DFT results

Within r²SCAN shifted to the HSE06 gap, GaSbO3 (#54) is found to have a refractive index n along [100] at λ = 589 nm of 2.26, a n_b(589 nm) of 2.23 and a RI at 589 nm (along c) of 2.09.
the potassium gold arsenide K5AuAs2 (#194) was studied in r²SCAN+rVV10 shifted to the HSE06 gap, where its refractive index perpendicular to the c axis at 589 nm equals 2.62 and its RI at 589 nm (along c) equals 4.50.
Within r²SCAN+U shifted to the HSE06 gap, the nickel oxide Ni5O8 (#44) is found to have a refractive index n along [100] at λ = 589 nm of 3.71, a n_b(589 nm) of 3.70 and a RI at 589 nm (along c) of 2.90.
Within r²SCAN+U shifted to the HSE06 gap, NiPuF6 (R-3) is found to have a refractive index perpendicular to the c axis at 589 nm of 1.57 and a RI at 589 nm (along c) of 1.62.
the lanthanum tin selenide La2SnSe4 (#12) was studied in r²SCAN+rVV10 shifted to the HSE06 gap, where its principal refractive index at 589 nm (26° from a) equals 3.38, its n_b(589 nm) equals 3.56 and its refractive index at 589 nm at 53° to the c axis equals 3.80.
(C6H8N4)Cl2 (#12) was studied in r²SCAN+rVV10 shifted to the HSE06 gap, where its refractive index at 589 nm at 50° to the c axis equals 1.54, its principal refractive index at 589 nm (40° from a) equals 1.85 and its n_b(589 nm) equals 2.16.
Within r²SCAN shifted to the HSE06 gap, AgSO4 (#82) is found to have a refractive index perpendicular to the c axis at 589 nm of 4.62 and a RI at 589 nm (along c) of 3.20.
Within r²SCAN+rVV10 shifted to the HSE06 gap, MoO3-II (P21/m) is found to have a refractive index at 589 nm at 51° to the c axis of 2.30, a n_b(589 nm) of 2.36 and a principal refractive index at 589 nm (37° from a) of 2.57. As measured, MoO3 (Pnma) has a refractive index of 2.3.
C9H12Cl2CuN4 (#2) was studied in r²SCAN+rVV10 shifted to the HSE06 gap, where its principal refractive index at 589 nm (33° from a) equals 1.57, its index of refraction at 589 nm almost perpendicular to the ab-plane equals 1.85 and its n (λ = 589 nm, E at 45° to b) equals 1.92.
Within r²SCAN+rVV10 shifted to the HSE06 gap, Cs4La3CeS8 (R-3m) is found to have a refractive index perpendicular to the c axis at 589 nm of 2.06 and a RI at 589 nm (along c) of 1.99.
Within r²SCAN+rVV10 shifted to the HSE06 gap, CsBiSiS4 (#14) is found to have an index of refraction at 589 nm approximately perpendicular to the bc-plane of 2.48, a n_b(589 nm) of 2.56 and a refractive index at 589 nm at 9° to the c axis of 2.65.
the potassium gold bismuth antimonide K4Au2BiSb (#38) was studied in r²SCAN+rVV10 shifted to the HSE06 gap, where its refractive index n along [100] at λ = 589 nm equals 4.12, its n_b(589 nm) equals 2.88 and its RI at 589 nm (along c) equals 4.65.